Computed values

Formula  Case  Theory  Remark  Result
gas-phase dissociative ionization e⁻ + ZnH(NMe2) → ZnH + NMe2⁺ (rearranged) + 2 e⁻  -  r2SCAN-D4//ωB97X-D3(BJ)  not checked against measurements  0 K thermochemical threshold energy 8.74 eV
A1 (fcc) Cu as an ideal crystal  smallest cell, too small to slip, elongated along the normal to (55-1) at 0 K without lateral cell relaxation or shear, tensile stress counted positive  r²SCAN  -  axial stress at an applied strain of 30% 21.9 GPa; axial stress at an applied strain of 33% 21.9 GPa; axial stress at an applied strain of 36% 21.8 GPa